Computed values

Calculations on CaMg5P4 (#164) with DFT (r2SCAN) yield a phonon contribution to the Helmholtz free energy (T = 50 K) of 43 meV atom⁻¹, a phonon contribution to the Helmholtz free energy (T = 100 K) of 42 meV atom⁻¹, a phonon contribution to the Helmholtz free energy (T = 200 K) of 29 meV atom⁻¹, a phonon contribution to the Helmholtz free energy (T = 298 K) of 8 meV atom⁻¹, a phonon contribution to the Helmholtz free energy (T = 600 K) of -100 meV atom⁻¹ and a phonon contribution to the Helmholtz free energy (T = 1000 K) of -301 meV atom⁻¹.
Calculations on cobalt orthogermanate (#166) with r²SCAN+U yield a phonon contribution to the Helmholtz free energy (T = 50 K) of 68 meV atom⁻¹, a phonon contribution to the Helmholtz free energy (T = 100 K) of 67 meV atom⁻¹, a phonon contribution to the Helmholtz free energy (T = 200 K) of 60 meV atom⁻¹, a phonon contribution to the Helmholtz free energy (T = 298 K) of 45 meV atom⁻¹, a phonon contribution to the Helmholtz free energy (T = 600 K) of -35 meV atom⁻¹ and a phonon contribution to the Helmholtz free energy (T = 1000 K) of -198 meV atom⁻¹.